Simulation summary

Zr2TiPt (P4/mmm), on the lattice of Zr2TiNi
functional: PBEsol
lowest optical phonon at the zone centre (negative if imaginary): 119.0 cm⁻¹

Al4BP5 (R3m, No. 160)
functional: PET-OMAD-S (machine-learned potential)
remark: without LO-TO splitting
highest zone-center phonon: 699 cm-1

TiCrNiAl (F-43m, No. 216), +2.4% uniaxial strain along [001], other dimensions held
functional: WC
density of states within about 0.2 eV of the Fermi level: 1.855 states/eV per atom
mean Fermi velocity: 1.443 10⁵ m/s
spin polarisation near the Fermi level: -54.88 %
largest spin moment on one atom: 1.876 μB

Fe2Co (I4/mmm, No. 139), at 8 GPa
functional: HSE06
volume: 11 Å³/atom